Simulation summary

Task: estimate the PBEsol result for monoclinic Pb2Zn2KRb3 (Pm, #6).
Answer: average Zn-site bond length (2 nearest neighbors) 2.657 angstrom

Q: What does rev-vdW-DF2 give for H$_2$ZnF$_4$ (C2/m, no. 12)?
A: The average Zn-site bond length (2 nearest neighbors) is 1.989 angstrom.

Q: What does r2SCAN give for Ca2ZnO2I2 (C2/m)?
A: The average Zn-site bond length (2 nearest neighbors) is 1.834 angstrom.

Q: What does r²SCAN+D3(BJ) give for Zn$_3$Bi$_2$S$_2$Cl$_8$ (C2/m, no. 12)?
A: The average Zn-site bond length (2 nearest neighbors) is 2.259 angstrom.

Task: estimate the PBEsol result for MnZn$_2$InN (P4/mmm, no. 123) (on the lattice of MnCo2InN).
Answer: average Zn-site bond length (2 nearest neighbors) 1.913 angstrom